## Mg30NiNbO32 [P4/mmm]
r2SCAN+U results
average Bader volume of Mg: 4.5 Å3
average Bader volume of Ni: 8.8 Å3
average Bader volume of Nb: 13.7 Å3
average Bader volume of O: 13.9 Å3

## Ag2 Na1 S4 U1 [I-4m2, No. 119]
r2SCAN results
average Bader volume of Na: 8.1 Å3
average Bader volume of Ag: 18.9 Å3
average Bader volume of U: 18.5 Å3
average Bader volume of S: 25.2 Å3

## Co4 Ga9 Zr11 [Cmmm, No. 65]
r2SCAN results
average Bader volume of Zr: 15.5 Å3
average Bader volume of Co: 16.7 Å3
average Bader volume of Ga: 20.4 Å3

## NaNpCl5 [C2/c]
r2SCAN+U results
average Bader volume of Na: 10.4 Å3
average Bader volume of Np: 18.6 Å3
average Bader volume of Cl: 35.6 Å3

## Mg1 Mn4 O8 [Pc, No. 7]
r2SCAN+U results
average Bader volume of Mg: 5.4 Å3
average Bader volume of Mn: 7.4 Å3
average Bader volume of O: 13.5 Å3

## Al1 Ru2 Zr1 [P4/mmm, No. 123]
r2SCAN results
average Bader volume of Ru: 21.0 Å3
average Bader volume of Zr: 11.9 Å3
average Bader volume of Al: 7.1 Å3

## C3H14FInN2O6P2 [P-1, No. 2]
r2SCAN+rVV10 results
average Bader volume of F: 15.0 Å3

## TiTaMnFe [P4mm]
r2SCAN results
average Bader volume of Ti: 9.8 Å3
average Bader volume of Ta: 14.3 Å3
average Bader volume of Mn: 14.7 Å3
average Bader volume of Fe: 15.3 Å3

## Y2C2Te [C2/c]
r2SCAN results
average Bader volume of Y: 15.3 Å3
average Bader volume of C: 15.2 Å3
average Bader volume of Te: 40.0 Å3

## Bi2 Ca4 O1 [I4/mmm, No. 139]
r2SCAN+rVV10 results
average Bader volume of Ca: 14.6 Å3
average Bader volume of Bi: 53.8 Å3
average Bader volume of O: 16.7 Å3

## Ga1 La3 N1 [Cmcm, No. 63]
r2SCAN+rVV10 results
average Bader volume of La: 25.9 Å3
average Bader volume of Ga: 34.3 Å3
average Bader volume of N: 15.6 Å3

## Cr2 N7 Sr5 [P-1, No. 2]
r2SCAN results
average Bader volume of Sr: 17.7 Å3
average Bader volume of Cr: 8.0 Å3
average Bader volume of N: 17.5 Å3